Relaxed structures from a DFT study of Ni on Si's site at the perfect screw dislocation in Si (Fd-3m)

They can include metastable forms and reference structures, such as a clean host or a free molecule. Learned potentials proposed many of the starting structures, and made any amorphous part.

The defect in the dipole's cell (NiSi575, charge -2), relaxed in r2SCAN:
576
Lattice="20.3435 -18.8596 1.9249 19.8426 18.8596 -1.9245 0 0 15.3992" pbc="T T T"
Si 28.894 9.817 -0.948
Si 13.282 8.969 -0.699
Si 26.663 9.065 -0.732
Si 13.279 6.613 -0.631
Si 15.503 9.774 -0.557
Si 24.412 13.008 -0.572
Si 17.767 5.875 -0.466
Si 24.45 5.919 -0.537
Si 19.986 6.681 -0.456
Si 19.976 9.038 -0.496
Si 22.198 9.843 -0.536
Si 15.5 12.132 -0.524
Si 22.189 12.202 -0.483
Si 17.719 12.934 -0.444
Si 17.796 3.521 -0.327
Si 17.691 15.289 -0.311
Si 19.902 16.104 -0.287
Si 13.571 -0.451 0.049
Si 15.739 0.364 -0.032
Si 39.023 0.383 0.018
Si 19.825 18.456 -0.035
Si 5.583 0.443 0.087
Si 32.187 0.355 0.088
Si 29.088 0.432 0.253
Si 24.674 -3.499 0.379
Si 13.506 -2.809 0.362
Si 5.479 2.787 0.365
Si 34.505 3.483 0.424
Si 26.905 -2.697 0.514
Si 11.319 -3.697 0.649
Si 32.276 2.7 0.604
Si 7.713 3.511 0.612
Si 11.308 -6.017 0.725
Si 7.708 5.887 0.702
Si 29.153 -6.651 0.816
Si 30.022 6.678 0.862
Si 30.022 9.034 0.932
Si 9.925 6.658 1.044
Si 9.927 9.023 0.959
Si 9.056 -6.684 1.05
Si 31.355 -5.844 1.152
Si 31.326 -3.45 1.192
Si 27.783 3.65 1.217
Si 27.779 5.98 1.163
Si 12.159 9.779 1.176
Si 25.551 9.847 1.239
Si 12.203 2.68 1.347
Si 14.41 5.845 1.339
Si 25.545 12.212 1.304
Si 6.76 -2.663 1.382
Si 16.634 6.644 1.433
Si 23.332 6.702 1.398
Si 16.627 9.001 1.383
Si 23.323 9.061 1.371
Si 18.848 9.806 1.429
Si 14.377 12.921 1.387
Si 4.542 -3.488 1.505
Si 33.568 -2.786 1.523
Si 25.594 2.784 1.511
Si 14.426 3.487 1.487
Si 21.111 5.901 1.475
Si 18.837 12.162 1.475
Si 21.055 12.968 1.466
Si 10.281 -0.547 1.608
Si 18.924 2.735 1.63
Si 21.138 3.544 1.604
Si 21.022 15.322 1.61
Si 25.601 0.423 1.786
Si 16.792 -0.43 1.949
Si 23.41 -0.381 1.884
Si 33.473 -0.439 1.872
Si 2.177 0.415 1.915
Si 12.403 0.356 1.883
Si 19.002 0.384 1.893
Si 35.695 0.371 1.944
Si 6.665 -0.339 2.034
Si 19.139 -16.125 2.196
Si 21.353 -15.308 2.212
Si 21.298 -3.534 2.2
Si 16.838 -2.782 2.184
Si 23.514 -2.722 2.238
Si 21.34 -12.952 2.34
Si 19.098 -6.696 2.338
Si 21.319 -5.889 2.344
Si 14.624 -3.586 2.292
Si 35.648 2.713 2.291
Si 4.351 3.574 2.291
Si 16.876 -12.216 2.388
Si 23.56 -12.147 2.412
Si 16.877 -9.856 2.433
Si 23.567 -9.789 2.44
Si 19.099 -9.053 2.386
Si 14.635 -5.94 2.425
Si 14.652 -13.015 2.484
Si 25.801 -6.625 2.505
Si 10.152 -2.77 2.519
Si 12.414 -9.084 2.633
Si 25.789 -8.981 2.573
Si 12.418 -6.736 2.638
Si 28.064 -3.491 2.564
Si 31.147 3.532 2.608
Si 28.039 -5.859 2.689
Si 8.81 2.866 2.659
Si 31.148 5.883 2.732
Si 28.868 0.557 2.792
Si 8.701 0.56 2.936
Si 28.895 9.834 2.909
Si 7.934 -5.864 3.041
Si 11.058 5.851 3.037
Si 32.503 -6.723 3.079
Si 28.911 2.862 3.084
Si 26.672 6.708 3.145
Si 26.667 9.067 3.142
Si 7.942 -3.495 3.16
Si 30.273 -2.755 3.195
Si 11.061 3.485 3.181
Si 13.283 6.637 3.221
Si 13.275 9.001 3.15
Si 24.449 5.924 3.318
Si 15.504 9.782 3.291
Si 22.195 9.837 3.31
Si 15.495 12.138 3.323
Si 24.408 12.998 3.268
Si 34.702 -3.581 3.44
Si 24.472 3.567 3.435
Si 17.76 5.868 3.38
Si 19.981 6.675 3.39
Si 19.972 9.033 3.352
Si 22.186 12.195 3.365
Si 17.715 12.941 3.407
Si 3.389 -2.718 3.487
Si 15.567 2.698 3.469
Si 22.26 2.765 3.547
Si 17.785 3.511 3.517
Si 17.687 15.298 3.545
Si 36.916 -2.782 3.556
Si 19.899 16.107 3.57
Si 26.818 -0.333 3.697
Si 3.227 -0.378 3.831
Si 20.13 -0.401 3.838
Si 36.865 -0.429 3.813
Si 15.613 0.356 3.824
Si 22.33 0.413 3.796
Si 19.819 18.456 3.85
Si 13.385 -0.457 3.929
Si 5.395 0.436 3.906
Si 32.512 0.365 3.914
Si 39.071 0.385 3.854
Si 22.482 -16.094 4.111
Si 17.962 -3.565 4.122
Si 20.176 -2.752 4.094
Si 18.023 -15.341 4.157
Si 24.654 -3.482 4.228
Si 13.492 -2.801 4.211
Si 30.396 -0.548 4.16
Si 5.463 2.795 4.217
Si 18.004 -12.984 4.29
Si 24.682 -12.932 4.338
Si 20.224 -12.178 4.276
Si 20.223 -9.82 4.313
Si 15.761 -6.72 4.337
Si 22.447 -6.655 4.295
Si 17.981 -5.92 4.257
Si 26.876 -2.663 4.339
Si 34.515 3.496 4.277
Si 15.76 -9.076 4.373
Si 22.446 -9.015 4.35
Si 24.671 -5.846 4.385
Si 32.294 2.692 4.423
Si 13.539 -12.227 4.455
Si 26.907 -12.15 4.506
Si 13.541 -9.876 4.514
Si 26.912 -9.795 4.515
Si 11.259 -3.522 4.465
Si 7.651 3.682 4.498
Si 11.267 -5.897 4.562
Si 7.666 6.001 4.568
Si 29.152 -6.685 4.679
Si 30.016 6.674 4.713
Si 29.142 -9.043 4.757
Si 9.929 9.022 4.814
Si 30.017 9.032 4.782
Si 9.05 -6.663 4.909
Si 9.92 6.665 4.891
Si 31.404 -6.017 5.002
Si 27.803 5.891 5.033
Si 31.417 -3.697 5.066
Si 27.813 3.519 5.117
Si 12.161 9.77 5.056
Si 25.535 9.869 5.086
Si 6.767 -2.695 5.203
Si 12.212 2.65 5.224
Si 14.409 5.833 5.185
Si 23.323 6.706 5.247
Si 16.626 8.999 5.231
Si 23.317 9.064 5.22
Si 25.531 12.224 5.157
Si 14.383 12.908 5.248
Si 4.545 -3.504 5.344
Si 14.434 3.47 5.34
Si 21.104 5.904 5.323
Si 16.634 6.639 5.282
Si 18.85 9.805 5.278
Si 18.839 12.164 5.323
Si 21.06 12.971 5.316
Si 33.599 -2.811 5.382
Si 25.586 2.784 5.369
Si 21.128 3.548 5.449
Si 8.681 0.532 5.46
Si 18.915 2.736 5.474
Si 21.03 15.329 5.46
Si 25.702 0.436 5.631
Si 33.66 -0.455 5.742
Si 6.559 -0.372 5.743
Si 16.79 -0.433 5.749
Si 23.475 -0.372 5.74
Si 18.985 0.384 5.713
Si 2.183 0.413 5.819
Si 35.822 0.361 5.801
Si 12.303 0.326 5.876
Si 19.157 -16.124 6.043
Si 16.832 -2.782 6.023
Si 21.368 -15.314 6.06
Si 14.62 -3.59 6.137
Si 21.299 -3.528 6.054
Si 23.516 -2.715 6.098
Si 35.668 2.704 6.131
Si 4.349 3.572 6.149
Si 21.349 -12.958 6.189
Si 16.882 -12.208 6.24
Si 19.101 -9.047 6.238
Si 19.098 -6.691 6.192
Si 21.319 -5.884 6.197
Si 14.66 -13.007 6.343
Si 23.568 -12.155 6.262
Si 16.879 -9.85 6.285
Si 23.565 -9.799 6.29
Si 25.79 -6.654 6.349
Si 14.635 -5.944 6.266
Si 25.793 -9.017 6.417
Si 12.411 -6.724 6.441
Si 28.013 -3.505 6.386
Si 8.815 2.754 6.367
Si 12.408 -9.08 6.458
Si 28.015 -5.871 6.533
Si 10.161 -2.878 6.511
Si 31.123 3.485 6.459
Si 31.134 5.855 6.573
Si 30.358 -0.584 6.66
Si 10.267 -0.571 6.785
Si 28.891 9.825 6.757
Si 7.917 -5.859 6.901
Si 30.261 -2.894 6.909
Si 11.041 5.844 6.882
Si 32.505 -6.738 6.988
Si 7.911 -3.494 7.04
Si 11.027 3.476 7.004
Si 26.656 6.727 6.96
Si 13.283 8.963 7.002
Si 26.658 9.075 6.969
Si 28.907 2.76 7.059
Si 13.28 6.608 7.068
Si 15.504 9.769 7.143
Si 24.413 13.006 7.129
Si 17.767 5.875 7.233
Si 24.442 5.927 7.163
Si 19.988 6.679 7.244
Si 19.976 9.037 7.204
Si 22.198 9.841 7.163
Si 15.499 12.126 7.179
Si 22.188 12.201 7.218
Si 34.708 -3.599 7.305
Si 3.406 -2.72 7.333
Si 15.585 2.706 7.328
Si 24.455 3.572 7.286
Si 17.716 12.934 7.259
Si 36.914 -2.784 7.42
Si 22.243 2.766 7.392
Si 17.798 3.52 7.373
Si 17.687 15.291 7.4
Si 19.898 16.104 7.42
Si 32.38 0.309 7.607
Si 22.293 0.412 7.615
Si 3.348 -0.378 7.699
Si 13.575 -0.449 7.748
Si 20.088 -0.402 7.672
Si 26.657 -0.379 7.678
Si 36.856 -0.436 7.718
Si 15.745 0.364 7.667
Si 39.045 0.382 7.732
Si 19.809 18.454 7.694
Si 5.577 0.441 7.792
Si 20.162 -2.752 7.942
Si 22.479 -16.093 7.975
Si 18.034 -15.338 8.002
Si 17.95 -3.563 7.97
Si 28.769 0.538 7.952
Si 18.01 -12.984 8.138
Si 20.228 -12.179 8.122
Si 22.441 -6.664 8.145
Si 17.971 -5.919 8.107
Si 24.648 -3.506 8.08
Si 13.508 -2.808 8.062
Si 5.475 2.785 8.068
Si 34.515 3.468 8.111
Si 24.684 -12.932 8.199
Si 20.223 -9.823 8.161
Si 15.753 -9.079 8.225
Si 22.444 -9.02 8.199
Si 15.75 -6.721 8.188
Si 24.662 -5.865 8.233
Si 26.868 -2.702 8.219
Si 32.298 2.641 8.239
Si 13.523 -12.225 8.305
Si 11.32 -3.695 8.35
Si 7.71 3.508 8.314
Si 26.9 -12.133 8.404
Si 13.524 -9.861 8.361
Si 26.907 -9.783 8.392
Si 11.308 -6.014 8.426
Si 7.705 5.882 8.404
Si 29.143 -6.678 8.526
Si 29.142 -9.04 8.609
Si 30.017 6.67 8.562
Si 30.022 9.03 8.632
Si 9.922 6.651 8.745
Si 9.924 9.014 8.664
Si 9.055 -6.678 8.753
Si 31.363 -5.92 8.863
Si 31.352 -3.556 8.942
Si 27.756 3.677 8.938
Si 27.766 5.998 8.87
Si 12.16 9.758 8.883
Si 25.55 9.847 8.945
Si 12.204 2.68 9.047
Si 14.41 5.845 9.04
Si 25.545 12.212 9.006
Si 6.759 -2.663 9.083
Si 16.635 6.643 9.134
Si 23.331 6.704 9.103
Si 16.627 8.999 9.085
Si 23.322 9.062 9.073
Si 18.848 9.804 9.129
Si 14.373 12.907 9.09
Si 4.541 -3.489 9.207
Si 33.575 -2.815 9.227
Si 25.569 2.791 9.214
Si 14.427 3.487 9.188
Si 21.111 5.901 9.178
Si 18.836 12.16 9.176
Si 21.055 12.966 9.167
Si 10.284 -0.546 9.308
Si 18.924 2.735 9.333
Si 21.138 3.544 9.31
Si 21.021 15.321 9.312
Si 25.496 0.434 9.514
Si 33.44 -0.478 9.561
Si 23.336 -0.383 9.598
Si 35.661 0.348 9.643
Si 2.165 0.412 9.632
Si 12.406 0.357 9.583
Si 19.004 0.385 9.6
Si 16.794 -0.43 9.652
Si 6.665 -0.339 9.736
Si 19.145 -16.124 9.9
Si 21.357 -15.309 9.915
Si 21.286 -3.539 9.901
Si 16.839 -2.783 9.885
Si 23.497 -2.724 9.942
Si 21.341 -12.953 10.042
Si 19.093 -6.7 10.04
Si 21.311 -5.893 10.046
Si 14.625 -3.586 9.993
Si 35.636 2.695 9.99
Si 4.347 3.572 9.994
Si 16.876 -12.22 10.086
Si 23.559 -12.151 10.113
Si 16.875 -9.861 10.133
Si 23.562 -9.794 10.141
Si 19.097 -9.056 10.087
Si 14.635 -5.941 10.125
Si 14.653 -13.027 10.18
Si 25.789 -6.637 10.204
Si 10.153 -2.768 10.219
Si 12.413 -9.086 10.333
Si 25.782 -8.99 10.274
Si 12.419 -6.737 10.337
Si 28.037 -3.511 10.257
Si 31.152 3.472 10.282
Si 28.022 -5.873 10.387
Si 28.806 0.533 10.445
Si 8.809 2.866 10.359
Si 31.15 5.84 10.414
Si 8.703 0.56 10.635
Si 28.896 9.83 10.609
Si 7.933 -5.861 10.743
Si 11.058 5.85 10.739
Si 32.503 -6.752 10.799
Si 28.908 2.834 10.768
Si 26.668 9.065 10.848
Si 7.943 -3.493 10.861
Si 30.246 -2.791 10.858
Si 11.06 3.484 10.882
Si 13.283 6.637 10.925
Si 26.675 6.704 10.862
Si 13.276 8.999 10.86
Si 24.449 5.925 11.025
Si 15.504 9.78 10.994
Si 22.195 9.836 11.012
Si 15.493 12.136 11.027
Si 24.409 12.997 10.969
Si 17.761 5.867 11.082
Si 19.982 6.674 11.092
Si 19.973 9.031 11.052
Si 22.187 12.193 11.065
Si 17.712 12.94 11.107
Si 34.692 -3.598 11.153
Si 3.389 -2.719 11.189
Si 15.568 2.698 11.17
Si 17.786 3.511 11.22
Si 24.474 3.569 11.15
Si 17.681 15.296 11.246
Si 36.899 -2.786 11.264
Si 22.261 2.764 11.256
Si 19.894 16.106 11.27
Si 26.774 -0.336 11.369
Si 3.229 -0.379 11.536
Si 15.615 0.356 11.527
Si 22.322 0.414 11.53
Si 19.808 18.456 11.547
Si 13.386 -0.457 11.63
Si 20.125 -0.4 11.557
Si 36.777 -0.439 11.554
Si 32.375 0.31 11.592
Si 5.397 0.437 11.609
Si 39.009 0.375 11.578
Si 22.477 -16.097 11.817
Si 17.961 -3.567 11.825
Si 20.174 -2.753 11.8
Si 30.257 -0.626 11.839
Si 18.012 -15.351 11.858
Si 24.653 -3.483 11.924
Si 13.493 -2.801 11.911
Si 5.464 2.796 11.918
Si 17.998 -12.993 11.991
Si 24.68 -12.934 12.041
Si 20.219 -12.182 11.977
Si 20.221 -9.824 12.014
Si 15.76 -6.725 12.037
Si 22.445 -6.657 11.995
Si 17.979 -5.922 11.958
Si 26.871 -2.656 12.038
Si 34.488 3.472 11.972
Si 15.757 -9.082 12.073
Si 22.444 -9.016 12.051
Si 24.668 -5.846 12.085
Si 32.271 2.648 12.124
Si 13.534 -12.242 12.15
Si 26.904 -12.153 12.208
Si 13.538 -9.888 12.212
Si 26.908 -9.799 12.215
Si 11.26 -3.523 12.164
Si 7.652 3.684 12.199
Si 11.268 -5.898 12.262
Si 7.667 6.003 12.269
Si 29.143 -6.691 12.378
Si 30.027 6.651 12.404
Si 29.136 -9.047 12.458
Si 9.929 9.027 12.514
Si 30.021 9.015 12.474
Si 9.051 -6.666 12.608
Si 9.92 6.668 12.592
Si 31.388 -6.021 12.705
Si 27.821 5.859 12.737
Si 31.369 -3.704 12.764
Si 27.847 3.476 12.827
Si 12.157 9.784 12.761
Si 25.536 9.868 12.79
Si 6.769 -2.695 12.903
Si 12.212 2.65 12.925
Si 14.409 5.833 12.888
Si 16.627 8.999 12.933
Si 23.317 9.063 12.923
Si 25.532 12.223 12.858
Si 14.377 12.915 12.948
Si 4.548 -3.505 13.043
Si 14.434 3.47 13.041
Si 21.104 5.903 13.026
Si 16.633 6.64 12.984
Si 23.324 6.705 12.952
Si 18.85 9.804 12.977
Si 18.841 12.162 13.021
Si 21.061 12.971 13.014
Si 33.553 -2.835 13.075
Si 25.609 2.771 13.072
Si 8.685 0.533 13.158
Si 18.916 2.736 13.177
Si 21.129 3.548 13.155
Si 21.033 15.328 13.155
Si 6.565 -0.372 13.441
Si 18.982 0.384 13.426
Si 25.764 0.429 13.357
Si 33.413 -0.504 13.499
Si 16.789 -0.433 13.456
Si 23.518 -0.372 13.458
Si 35.645 0.331 13.543
Si 2.176 0.415 13.517
Si 12.302 0.325 13.576
Si 19.138 -16.131 13.749
Si 16.832 -2.783 13.725
Si 21.355 -15.318 13.763
Si 14.62 -3.591 13.837
Si 21.307 -3.527 13.757
Si 23.527 -2.716 13.802
Si 35.623 2.686 13.841
Si 4.348 3.576 13.848
Si 21.344 -12.96 13.891
Si 16.871 -12.218 13.939
Si 19.098 -9.051 13.938
Si 19.1 -6.693 13.893
Si 21.321 -5.884 13.898
Si 14.649 -13.025 14.04
Si 23.567 -12.152 13.962
Si 16.875 -9.858 13.985
Si 23.571 -9.792 13.99
Si 25.809 -6.633 14.045
Si 14.634 -5.945 13.965
Si 25.8 -9.002 14.117
Si 12.41 -6.729 14.139
Si 28.068 -3.448 14.068
Si 8.817 2.755 14.066
Si 12.408 -9.086 14.155
Si 28.038 -5.827 14.225
Si 10.162 -2.878 14.21
Ni 30.558 -0.441 14.191
Si 31.148 3.497 14.163
Si 31.144 5.859 14.276
Si 30.285 -2.645 14.536
Si 10.267 -0.572 14.484
Si 7.918 -5.86 14.599
Si 11.041 5.846 14.581
Si 32.495 -6.719 14.692
Si 7.912 -3.496 14.738
Si 11.028 3.478 14.704
Si 26.668 6.713 14.655
Si 28.975 2.698 14.76
Si 34.689 -3.591 14.999
Si 3.409 -2.719 15.03
Si 15.584 2.705 15.028
Si 24.471 3.563 14.985
Si 36.9 -2.786 15.116
Si 22.256 2.763 15.092
Si 22.32 0.41 15.321
Si 3.356 -0.376 15.389
Si 20.105 -0.401 15.377
Si 26.86 -0.372 15.374
Si 36.822 -0.436 15.398
Si 20.168 -2.752 15.643
Si 22.477 -16.091 15.674
Si 18.003 -15.357 15.705
Si 17.954 -3.561 15.671
Si 17.996 -12.997 15.838
Si 20.218 -12.186 15.822
Si 22.45 -6.661 15.844
Si 17.973 -5.917 15.807
Si 24.686 -12.927 15.898
Si 20.222 -9.827 15.86
Si 15.754 -9.076 15.924
Si 22.445 -9.019 15.898
Si 15.752 -6.72 15.888
Si 24.676 -5.858 15.93
Si 13.527 -12.221 16.003
Si 26.903 -12.125 16.103
Si 13.527 -9.858 16.06
Si 26.914 -9.772 16.091
Si 29.148 -9.019 16.306
